Simulation summary

## monoclinic ZrO2 (space group P21/c), Ti on Zr's site, charge -1, spin 1/2, about C1 symmetry, nucleus: Zr with 7 O at 2.08 to 2.27 Å, 3.45 Å from the atom with the most spin
r2SCAN on HSE06 geometries results
remark: not checked against measurements
e²qQ/h (⁹¹Zr): -18.4 MHz

## HZO (space group Pc, #7), F_O-Sc_Hf associate, polar orthorhombic phase, Hf and Zr in alternate (001) planes, charge +1, spin 1/2, on the O site with 2 Hf and 1 Zr at a mean 2.11 Å, about C1 symmetry, nucleus: Zr with 7 O at 2.09 to 2.24 Å, 2.16 Å from the atom with the most spin
DD-PBE0 on HSE06 geometries results
remark: a lower, rearranged state exists
e²qQ/h (⁹¹Zr): 14.2 MHz
Voronoi spin population of the atom: -0.013 electrons